When a two-dimensional structure of epsilon-indium monoselenide [P-6m2, no. 187] (N = 2 layers) is calculated with PBE+D3(BJ), the mean NN distance is 2.656 Å, the vertical height h between the lowest and highest atoms is 13.70 Å and the average interlayer spacing is 8.326 Å.

We ran PBEsol on a (010)-oriented surface of Ti3CN2 [C2/c, no. 15] (13.5 Å thick film) and found that its mean NN distance is 2.060 Å, its vertical distance between the film's topmost and bottommost nuclei is 12.04 Å and its shortest interatomic distance d_min is 1.980 Å.